- BaZnSe2 (P42/m): r²SCAN+rVV10 average electron effective mass 0.34 m_0
- Fe5Al3 (Im-3m, No. 229): DFT-r2SCAN zz component of the Al electric-field-gradient tensor in its principal axis system -1.11 ×10²¹ V/m², EFG asymmetry parameter η at the Al site 0.00, unsigned quadrupole coupling constant (QCC) of Al 3.94 MHz, highest NQR transition frequency for Al 1.18 MHz
- La2IrAu3Ga4 (P-4m2, No. 115): DFT-r2SCAN interband part of Im ε(ω) at a photon energy of 0.5 eV 91, interband part of Im ε(ω) at a photon energy of 0.75 eV 61, interband part of Im ε(ω) at a photon energy of 1 eV 35, interband part of Im ε(ω) at a photon energy of 1.25 eV 25, interband part of Im ε(ω) at a photon energy of 1.5 eV 19, interband part of Im ε(ω) at a photon energy of 2 eV 18
- Cr3CoRh4 (I4/mmm, No. 139): DFT-r2SCAN bulk modulus B_0 194 GPa